1. clean monoclinic HfO2(-111) surface, surface Hf atom (bonded to 6 O, and to C of the adsorbate; 1.3 Å below the adsorbate-free surface's top heavy atom) beside intact adsorbed hexafluorobutadiene, coverage = 0.76/nm2: r²SCAN ΔSCF on r²SCAN+rVV10 geometries (remark: its lab check passed, but had no case like this; at best metastable, as a reacted form is lower; less sure for a transition metal in a compound) XPS chemical shift of Hf 4f7/2 from the substrate component -0.32 eV, Hf 4f7/2 core-level shift excluding final-state screening, relative to the same line of the substrate -0.33 eV, ΔBE_final(Hf 4f7/2) vs. substrate peak 0.01 eV